With vdW-DF-C09, we obtain for Sn3Ge4Si3 (Cm) (+1% biaxial strain in the (11-20) plane) an E_strain of 2.115 meV/atom and a mean in-plane stress (negative in compression) of 1.270 GPa. Calculations on orthorhombic Mg₂Na₄S₃Se (Fmm2, #42) (+4.5% uniaxial strain parallel to [010]) with WC yield a computed energy band gap of 2.43 eV.